Simulation summary

r2SCAN predicts that Pb$_3$Zr$_2$TiO$_9$ in Amm2 (-4.5% equibiaxial strain in (100)) has a mean atomic volume of 13.2 A^3/atom.